thermal ALD, film: MoSi2, starting surface: tetragonal MoSi2(112), Si-terminated, pulse sequence: MoBr4, Si2Cl6, H2, doses: 10 Pa for 2 s then 100 Pa for 10 s then 100 Pa for 10 s, with 5 s purges; a mean-field microkinetic model on rev-vdW-DF2 (worse than guessing on published processes) (remark: this model missed its lab check; growth from the precursor alone may be false; no growth of MoSi2; that may be false, as this functional puts deposition too far uphill; not yet steady); net Mo deposition per ALD cycle at 200 °C 0.014 atoms/nm²; net Si deposition per ALD cycle at 200 °C -0.013 atoms/nm²; net Mo deposition per ALD cycle at 300 °C 0.13 atoms/nm²; net Si deposition per ALD cycle at 300 °C 0.00 atoms/nm²
oxygen adatom on oxygen-precovered iridium (111) (7.8 × 10¹⁴ preadsorbed atoms/cm²), 1.03 nm² of surface per periodic cell; rev-vdW-DF2; shortest O–Ir bond length between adsorbate and surface 2.04 Å
Zr(OEt)4 adsorbed on bare Cu(111), undissociated, 0.67 molecules/nm²; r²SCAN+rVV10; sum of the net atomic Bader charges over the adsorbate -0.08 e; adsorbate-induced work function change -0.90 eV
adsorbed Al(N(CH3)2)3Cl on the Al–Rh-terminated (110) surface of RhAl; rev-vdW-DF2; Al-Cl bond length of the adsorbed species 2.17 Å
amorphous phase of Zr2Al2O7, one He atom, bottleneck geometry for a single cell: centre to nearest atom of the empty glass 1.61 Å, ring composition 2 Al, 2 Zr and 4 O, shortest guest–glass separation He···O 2.04 Å; rev-vdW-DF2 on r²SCAN+rVV10 geometries (remark: not checked against measurements; a learned potential made the glass; bonds of the glass change); energy barrier for permeation from the gas phase to the highest saddle point on the most favourable path through the glass 2.15 eV; diffusion barrier (highest point on the lowest-barrier path through the glass, relative to the lowest-energy site) 2.00 eV
alpha-Si3N4 in P31c, no. 159, As atom occupying a N lattice site, Wyckoff position 6c, 3-fold coordinated by Si, mean distance 1.73 Å, elemental reservoirs; rev-vdW-DF2 with HSE06 band edges (remark: not converged with the cell's size; not checked against measurements); defect formation enthalpy with the Fermi energy at midgap 6.01 eV; lowest-formation-energy charge state at midgap 0.00 e
gaseous GeCl2(OtBu), name: (tert-butoxo)dichlorogermanium; ωB97M-V//ωB97X-D3(BJ); E(anion//anion) − E(anion//neutral) -1.05 eV
TiO2 with a rutile-type crystal structure, (100) film at -1% biaxial strain, space group Pnnm; DFT-LDA (remark: not checked against measurements); deformation energy vs. the unstressed lattice 5.9 meV per formula unit; average in-plane normal stress (positive in tension) -3.2 GPa
LuPdAl in P-62m, r2SCAN structure; HSE06 + Boltzmann transport with a constant mean free path (remark: the same calculation in r2SCAN missed its lab check; so anisotropic that a polycrystal's value can lie far from the mean); ordinary RH (B ∥ a, B → 0, 295 K) 0.663 ×10⁻¹⁰ m³/C; 295 K low-field ordinary Hall coefficient (B along c, electrons negative, holes positive) 0.691 ×10⁻¹⁰ m³/C; low-field ordinary Hall constant at 295 K, averaged over field directions (positive if hole-like) 0.672 ×10⁻¹⁰ m³/C
two-atom system of uncharged V and Zn in free space, state: lowest found, ratio: interaction energy / unscreened nuclear repulsion energy; scalar-relativistic r²SCAN (remark: not checked against measurements; r2SCAN's free V atom has a configuration that isn't the lowest in CCSD(T)); Coulomb screening factor for atoms 1.5 Å apart 0.00156; Coulomb screening factor for atoms 1.6 Å apart 0.00111; Coulomb screening factor for atoms 1.8 Å apart 0.000538; Coulomb screening factor for atoms 2 Å apart 0.000189; Coulomb screening factor for atoms 2.2 Å apart -7.66e-06; Coulomb screening factor for atoms 2.4 Å apart -0.000104
gas-phase reaction ZnMe(OMe) → ZnHMe + HCHO; transition-state theory on r²SCAN-D4//PBE0-D3(BJ) (remark: not checked against measurements); log10 of the high-pressure-limit unimolecular rate constant k∞ in s⁻¹ at 200 °C -3.3; log10 of the high-pressure-limit unimolecular rate constant k∞ in s⁻¹ at 300 °C -0.4; log10 of the high-pressure-limit unimolecular rate constant k∞ in s⁻¹ at 400 °C 1.6
gaseous HfCp2(OMe)2, name: bis(cyclopentadienyl)dimethoxohafnium; PBE0-D3(BJ)//ωB97X-D3(BJ) (remark: not checked against measurements; more diffuse functions might bind the anion more; the ion is at best metastable); adiabatic electron affinity EA_ad -0.33 eV; anion VDE 0.21 eV
gaseous MgCl(SH), name: chloro(sulfanyl)magnesium; binary-encounter-Bethe (BEB) theory on Hartree-Fock orbitals with an ωB97M-V threshold (remark: not checked against measurements); σ_ion (total, electron impact, 10 eV) 0.0189 Å²; σ_ion (total, electron impact, 12 eV) 0.508 Å²; σ_ion (total, electron impact, 15 eV) 2.18 Å²; σ_ion (total, electron impact, 20 eV) 4.86 Å²; σ_ion (total, electron impact, 30 eV) 7.87 Å²; σ_ion (total, electron impact, 50 eV) 9.81 Å²
layered hexagonal ZnO alloyed with Cd (33.3% of the cation sublattice), flat layers imposed, σ = 0, single SQS configuration, Zn32Cd16O48; r²SCAN+rVV10 (remark: not checked against measurements); relative energy with respect to the wurtzite phase 85.3 meV per formula unit
gas-phase dissociative ionization e⁻ + W(CO)4(CNMe) → W(CO)4⁺ + CNMe + 2 e⁻, CNMe: methyl isocyanide; r²SCAN-D4//ωB97X-D3(BJ) (remark: not checked against measurements); 0 K thermochemical limit for the reaction 10.64 eV
amorphous In-Ga-Zn-O (In:Ga:Zn = 5:1:3), In atom (bonded to 6 O at 2.08 to 2.54 Å), undefected host, quenched structure no. 3; HSE06 on r²SCAN geometries (remark: such values missed their lab check, which had only other elements; a learned potential made the glass); quadrupole coupling constant C_Q of ¹¹⁵In 283 MHz